Calculations on SnCu5 (space group C2/m) with r²SCAN yield a formation energy of 0.05 eV per atom.
With AM05, we obtain for HgRb2F6 (space group Fm-3m) (remark: doubtful: a missing or small moment may come from starting with too little spin, or none) a density of states within about 0.2 eV of the Fermi level of 1.051 states/eV per atom.
Calculations on TiAl2 (space group P6/mmm) with TM yield a theoretical band gap of 0.00 eV.
Calculations on Al3Ga4PAs6 (space group R3m) with DD-RSH-CAM yield a theoretical band gap of 1.91 eV.
With MACE-MPA-0 (machine-learned potential), we obtain for Ga4SbPBi2 (space group I-4) a bulk modulus of 51 GPa.
Calculations on Ba5Sb3P (space group Cmc21) with r²SCAN yield a theoretical band gap of 0.67 eV.
With v2-sregTM, we obtain for Ag2In (space group Cmcm) a density of states within about 0.2 eV of the Fermi level of 0.277 states/eV per atom.
Calculations on VTi2Si3 (space group Amm2) (at 4 GPa) with PET-OMat-S (machine-learned potential) (remark: without LO-TO splitting) yield a highest zone-center phonon frequency of 407 cm⁻¹.
Calculations on Nb2La5O12 (space group C2/m) with r²SCAN yield a lowest optical phonon at the zone centre (negative if imaginary) of 86.18 cm⁻¹.
With rVV10, we obtain for Br3F (space group Cmc21) (at 6 GPa) a volume of 21.9 Å³ per atom.
With PET-OMAD-S (machine-learned potential), we obtain for Sc2AgGa (space group P4/mmm) an elastic constant C44 of 58.70 GPa, a Poisson's ratio (Hill average) of 0.320, a longitudinal speed of sound in a polycrystal of 4.685 km/s, a transverse speed of sound in a polycrystal of 2.410 km/s and an elastic Debye temperature of 302.0 K.
With HISS, we obtain for AlGa4P3Sb2 (space group R3m) a theoretical band gap of 0.67 eV.